First-principles data

Calculations on B_i at the 30° Shockley partial in cubic elemental silicon (Si) (Fd-3m) (Burgers vector 1/6⟨112⟩, line along ⟨110⟩, glide plane (111), core structure: glide set, with its core atoms paired along the line, one defect per 15.4 Å of line) with dielectric-dependent r²SCAN hybrid on r²SCAN geometries (remark: the same calculation in r2SCAN missed its lab check) yield a binding energy to the dislocation (positive = attractive) for a mid-gap Fermi level, charge state 0 at the core and +1 in the bulk of 1.11 eV.

With r2SCAN, we obtain for substitutional Be on the In site at the In-core 90° Shockley partial in cubic indium monophosphide (InP) (F-43m) (Burgers vector 1/6⟨112⟩, line along ⟨110⟩, glide plane (111), core structure: glide set, with the double-period reconstruction, one defect per 16.7 Å of line) (remark: this method missed its lab check in Si; includes the potential of a charged line, which depends on the cell) a binding energy of the defect to the dislocation, positive for attraction, Fermi level 64% of the way from VBM to CBM, charge state +1 at the core vs -1 in the bulk of 0.64 eV and a defect–dislocation binding energy for q = -1, positive for attraction of -0.07 eV.

Calculations on Ga-site In at an a-type TED in hexagonal gallium mononitride (GaN) (P6_3mc) (Burgers vector 1/3⟨11-20⟩, line along [0001], glide plane (1-100), core structure: 5/7 ring, one defect per 10.4 Å of line) with HSE06 on r²SCAN geometries (remark: the same calculation in r2SCAN missed its lab check in Si) yield a defect–dislocation binding energy for q = 0, positive for attraction of 0.95 eV.

With r2SCAN, we obtain for a vacant C site at the C-core 90° Shockley partial on the (0001) plane of hexagonal carborundum (SiC) (P6_3mc) (4H polytype, Burgers vector 1/3⟨1-100⟩, line along ⟨11-20⟩, glide plane (0001), core structure: glide set, with the double-period reconstruction, one defect per 12.3 Å of line) (remark: this method missed its lab check in Si) a binding energy to the dislocation (positive = attractive) for a mid-gap Fermi level, charge state 0 at the core and +2 in the bulk of 3.63 eV, a defect–dislocation binding energy for q = +2, positive for attraction of 1.52 eV, a defect–dislocation binding energy for q = +1, positive for attraction of 2.60 eV, a defect–dislocation binding energy for q = 0, positive for attraction of 3.69 eV, a defect–dislocation binding energy for q = -1, positive for attraction of 3.78 eV and a defect–dislocation binding energy for q = -2, positive for attraction of 4.16 eV.

With RPBE on PBEsol geometries, we obtain for interstitial B at the basal ⟨a⟩ edge dislocation in Ru (P63/mmc) (Burgers vector 1/3⟨11-20⟩, line along ⟨1-100⟩, glide plane (0001), one defect per 9.3 Å of line) (remark: the same calculation in r2SCAN missed its lab check in other metals) a dislocation binding energy Eb (Eb > 0 means attraction) of 1.96 eV.

With r²SCAN on PBEsol geometries, we obtain for interstitial Cl at the 1/2⟨111⟩ edge dislocation in W (Im-3m) (Burgers vector 1/2⟨111⟩, line along ⟨112⟩, glide plane (110), one defect per 7.7 Å of line) (remark: this method missed its lab check) a dislocation binding energy Eb (Eb > 0 means attraction) of 6.46 eV.

Calculations on substitutional Mo on the Rh site at the 1/2⟨110⟩ 60° dislocation in cubic elemental rhodium (Rh) (Fm-3m) (Burgers vector b = 1/2⟨110⟩, ξ = ⟨110⟩, glide on (111), linear defect density of 1 per 8.0 Å) with r²SCAN on PBEsol geometries (remark: this method missed its lab check in other metals) yield a dislocation binding energy Eb (Eb > 0 means attraction) of 0.26 eV.

With PBEsol, we obtain for Y on Ir's site at the 1/2⟨110⟩ 60° dislocation in Ir (Fm-3m) (Burgers vector 1/2⟨110⟩, line along ⟨110⟩, glide plane (111), one defect per 8.1 Å of line) (remark: the same calculation in r2SCAN missed its lab check in other metals) a dislocation binding energy Eb (Eb > 0 means attraction) of 1.81 eV.

Calculations on substitutional C on the Ga site at the Ga-core 90° Shockley partial in cubic gallium monoarsenide (GaAs) (F-43m) (Burgers vector 1/6⟨112⟩, line along ⟨110⟩, glide plane (111), core structure: glide set, with the double-period reconstruction, one defect per 16.0 Å of line) with HSE06 on r²SCAN geometries (remark: the same calculation in r2SCAN missed its lab check in Si; includes the potential of a charged line, which depends on the cell) yield a binding energy to the dislocation (positive = attractive) at a Fermi level 0.45 eV above the VBM of 1.26 eV and a binding energy to the dislocation (positive = attractive) at a Fermi level 1.19 eV above the VBM of 1.26 eV.

With r²SCAN on PBEsol geometries, we obtain for P on Mo's site at the 1/2⟨111⟩ 71° mixed dislocation in Mo (Im-3m) (Burgers vector 1/2⟨111⟩, line along ⟨111⟩, glide plane (110), one defect per 8.1 Å of line) (remark: this method missed its lab check in other metals) a dislocation binding energy Eb (Eb > 0 means attraction) of 1.78 eV.

Calculations on a Ge vacancy in the core of a perfect screw dislocation in cubic germanium (Ge) (Fd-3m) (Burgers vector 1/2⟨110⟩, line along ⟨110⟩, core structure: glide set, reconstructed with a double period, one defect per 16.1 Å of line) with r2SCAN (remark: this method missed its lab check in Si; the clean dislocation would itself be charged; the clean core has a lower form) yield a binding energy of the defect to the dislocation, positive for attraction, Fermi level 48% of the way from VBM to CBM, charge state 0 at the core vs -2 in the bulk of 1.77 eV.

With RPBE on PBEsol geometries, we obtain for Al-site Rh impurity at the edge dislocation (b = 1/2⟨110⟩) in cubic aluminium (Al) (Fm-3m) (Burgers vector b = 1/2⟨110⟩, ξ = ⟨112⟩, glide on (111), linear defect density of 1 per 9.8 Å) (remark: the same calculation in r2SCAN missed its lab check) a dislocation binding energy Eb (Eb > 0 means attraction) of 0.23 eV.